Simulation summary

Formula & Case & Method & Height of Pt relative to the top atomic plane of the clean surface [Å] & off-site displacement of Pt [Å] & Nearest Pt–Si separation [Å] & Bader charge of the platinum atom [e] & Maximum host-atom displacement [Å] \\
\hline
Pt_Zr in ZrSi$_2$(021) (Si-terminated, site depth 4.3 Å) & in the c < a < b setting & rev-vdW-DF2 & -4.90 & 0.79 & 2.39 & -1.28 & 0.25 \\